## Ti2SSeTe2 (P3m1), -2.4% biaxial strain in the (0001) plane
LDA results
cell volume per atom: 21.4 Å³/atom

## Ag₂GaLuS₄ (I4̄)
HSE06 results
calculated E_gap: 2.75 eV

## AlGa₄InNi₆ (I4/mmm)
r2SCAN results
average DOS within approximately ±0.4 eV of the Fermi level: 0.421 states/eV per atom
highest phonon frequency at q = 0 for the cell used in the calculation: 272.4 cm^-1
energy of mixing ΔE_mix (reference states: Ni₃Ga₂Al and Ni₃Ga₂In, both in space group P4/mmm): 25.18 meV/atom

## Ba₂H₂Se (I4/mmm)
SCAN results
E_f: -1.27 eV per atom